DFT results

Ni34Mn3O40 [I4/mmm] was studied in r2SCAN+U, where its free path beyond which half of the heat is carried at 300 K by the Boltzmann equation in r2SCAN+U equals 162.9 nm and its share of the heat-carrying phonons' scattering that is by four-phonon collisions at 300 K by the Boltzmann equation in r2SCAN+U equals 3.7 %.